Simulation summary

A surface Al atom (bonded to 4 O, and to O of the adsorbate; 2.4 Å below the adsorbate-free surface's top heavy atom) beside reacted atomic O (turned into HO2 (with OH from the slab, on Al)) on amorphous Al$_2$O$_3$ with a surface OH density of 7.2 nm⁻² (adsorbate coverage of 0.90 per nm²) was studied in r²SCAN ΔSCF on r²SCAN+rVV10 geometries (remark: one small patch, and a learned potential made the glass; the surface is metastable, as it has a lower form; its calibration, in a metal, may not carry over; other products may be lower), where its core-level Al 2p3/2 binding energy (from the vacuum level of the adsorbate-free surface, calibrated to one measured line) equals 79.86 eV.